Computed values

crystal	symmetry	case	functional	result
Ba1 Ni6 Sr1	#156	-	PBE	cell volume per atom 18 Å³/atom
lutetium oxyiodide	#129	-2% biaxial strain in the (001) plane	HSE06@PBE	calculated E$_g$ (direct) 4.605 eV